Simulation summary

Formula & Case & Method & Remark & Result \\
\hline
a-Si$_{3}$N$_{4}$ with 4.3 NH$_{2}$/nm² and 4.3 NH/nm² & reaction N-H* + HfCp(NMe2)3 → N-Hf(C5H5)(NMe2)2* + HNMe2 (HfCp(NMe2)3 = (cyclopentadienyl)tris(dimethylamido)hafnium) at a full inhibitor layer of butanal (bound by butanal → C4H8O*; 0.9 per nm²), cell footprint 1.16 nm², gas pressure set to 10 Pa & transition-state theory on HSE06-D3(BJ)//r²SCAN+rVV10 & not checked against measurements; its edge-sharing tetrahedra may be unusually reactive; one patch of a glass that a learned potential made; the slab has a lower form; with estimated vibrations & log₁₀ of the net reaction rate per surface site (s⁻¹) at 150 °C, side reactions ignored 1.4; log₁₀ of the net reaction rate per surface site (s⁻¹) at 250 °C, side reactions ignored 0.3; log₁₀ of the net reaction rate per surface site (s⁻¹) at 350 °C, side reactions ignored -0.4 \\
amorphous Al$_{2}$O$_{3}$ with 7.2 OH/nm² & reaction GaMe3 → GaMe2* + Me* (GaMe3 = trimethylgallium), cell footprint 1.11 nm², gas pressure set to 10 Pa & transition-state theory on r²SCAN+rVV10 & this method missed its lab check on sticking probabilities; includes a surface proton's move; one patch of a glass that a learned potential made; other bonds change too; the product can fall back, so it assumes a further step that takes 1 s; the slab has a lower form; with estimated vibrations & log₁₀ of the net reaction rate per surface site (s⁻¹) at 150 °C, side reactions ignored -7.2; log₁₀ of the net reaction rate per surface site (s⁻¹) at 250 °C, side reactions ignored -8.1; log₁₀ of the net reaction rate per surface site (s⁻¹) at 350 °C, side reactions ignored -9.1; log₁₀ of the net reaction rate per surface site (s⁻¹) at 450 °C, side reactions ignored -9.8 \\